Simulation summary

Formula & Symmetry & Theory & Nearest neighbours (Cu–O) [Å] & Nearest neighbours (Rh–O) [Å] & Nearest neighbours (La–O) [Å] \\
\hline
LaCu$_3$Rh$_4$O$_{12}$ & Im-3 & r2SCAN & 1.87 & 2.02 & 2.63 \\